Calculated properties

## hexagonal ordered In0.5Sc0.5N (space group P-6m2, #187)
SevenNet-0 (machine-learned potential) results
energy relative to the P-3m1 order with 50% unlike pairs: -12.09 meV/atom